DFT results

According to DFT (LDA), substitutional nitrogen on the phosphorus site (N(P)) (site 1 of 5) in trigonal Ga5AlP5As [P3m1, trigonal] (sublattice concentration 1/15) (remark: doubtful: it includes the strain energy of another functional's geometry) has a substitution energy of 0.1 eV.
According to vdW-DF3-opt1, a (100) thin film of Sc2Te (approximately 8 Å thick, with Hf on the outermost Sc sites) has a work function of 3.9 eV.
At the MACE-MPA-0 (machine-learned potential) level, orthorhombic MoWRu4Ni4 [Amm2, orthorhombic] shows a bulk modulus of 257 GPa.
At the DFT (LDA) level, a (010) thin film of Mg2NiGa3 (~8 Å thick, indexed on the ordered crystal's axes, outermost Mg replaced by Cd) (remark: doubtful) shows a density of states within about 0.2 eV of the Fermi level of 0.394 states/eV per atom.
According to DFT-PBEsol, a (110)-oriented surface of tetragonal TiTa4Mn5 [P4/mmm, tetragonal] (4.3 Å thick film) has a surface energy of 2.9 J/m2.
At the DFT-HSE06 level, a (001) thin film of TaSn (approximately 11 Å thick, with Pb on the outermost Sn sites) shows a work function of 4.0 eV.
At the DFT-HSE06 level, a neutral cesium-site vacancy (V(Cs)) in tetragonal Cs2RhF4Cl2 [I4/mmm, tetragonal] (36-site supercell) shows a calculated gap between filled and empty levels of 0.000 eV, a net spin moment of the cell of 5 μB and a largest spin moment on one atom of 0.777 μB.
At the r2SCAN+rVV10 level, a neutral platinum antisite on the sulfur site (Pt(S)) (next to 3 Nb) in monoclinic PtNb2S4Se2 [C2/m, monoclinic] (27-site supercell) shows a density of states within about 0.4 eV of the Fermi level of 0.160 states/eV per atom.
According to DFT-r2SCAN, substitutional phosphorus on the carbon site (P(C)) in rhombohedral Ti6GaC [R-3, rhombohedral] (sublattice concentration 1/4) has a density of states within about 0.4 eV of the Fermi level of 0.961 states/eV per atom.
According to DFT-HSE06, monoclinic Sc4SnGeS2 [P2/m, monoclinic] has a calculated band gap of 0.0 eV.
According to r2SCAN+D3(BJ)-ATM, a (001)-oriented surface of orthorhombic TiV2Si6 [C222, orthorhombic] (6.4 Å thick film) has a surface energy of 2.4 J/m2.
According to DFT-r2SCAN, a neutral gallium-site vacancy (V(Ga)) (site 2 of 3) in tetragonal Mg2AgGa8 [P4/mmm, tetragonal] (33-site supercell) has a mean outward shift of the defect site's first shell of neighbours of -0.046 Å and a largest shift of a host atom of 0.221 Å.